Compound  Space group  Case  Theory  Remark  Result  experimental value
LiTlBr2  Cmcm  -  SevenNet-l3i5 (machine-learned potential)  without LO-TO splitting  ω_max(Γ) 322 cm^-1  -
MgCdS2  R3m, No. 160  -  WC  doubtful: it includes the strain energy of another functional's geometry  energy difference ΔE with respect to the P-4m2 phase 1.52 meV atom⁻¹  -
ScRhAu2  P4/mmm, No. 123  -  HISS  -  computed band gap E_g 0.00 eV  -
KNa3O2  P-4m2, No. 115  -  PBEsol  -  mean atomic volume 16.0 Å^3/atom  -
ScGaAl2N4  P-42m, No. 111  +1.5% biaxial strain in the (001) plane, other dimensions held  r²SCAN  -  average distance from each atom to its closest neighbor 1.958 Å; minimum distance from Ga to its nearest neighbors 1.999 Å; longest Ga–X distance (X = first-shell neighbor) 1.999 Å  -
zinc-blende MgSe  F-43m  -  PBE0  -  computed minimum direct band gap 4.294 eV  band gap 4.05 eV (zinc blende, 300 K)
AuAl  Pnma, No. 62  -  HSE06  -  lowest zone-center optical phonon frequency (negative if imaginary) 42.42 cm^-1  -
Zr2GeN  P63/mmc, No. 194  -  PET-OMat-S (machine-learned potential)  -  heat of formation -1.23 eV/atom  -
Ca3SbBrCl2  P4/mmm  -  PBEsol  -  harmonic mean of the directional hole effective masses 0.329 m_e; isotropic shear modulus μ (Hill approximation) 21.97 GPa; Hill-averaged Young's modulus 54.34 GPa; highest phonon frequency at q = 0 for the cell used in the calculation 265.8 cm^-1; excess enthalpy over a mechanical mixture of Pm-3m Ca3SbBr3 and Pm-3m Ca3SbCl3 2.502 meV atom⁻¹; ν (Hill average) 0.237  -
SnCd6S3Te4  Imm2, No. 44  -  PBEsol  -  heat of formation -0.35 eV/atom  -
TiAlSi  Cmcm  on the lattice of TiGaSi  HSE12  -  electronic DOS in a window of about ±0.2 eV centered on the Fermi energy 0.280 states/eV per atom  -
Sr2ScSbO6  C2/m, No. 12  -  SevenNet-l3i5 (machine-learned potential)  -  bulk modulus B_0 139 GPa  -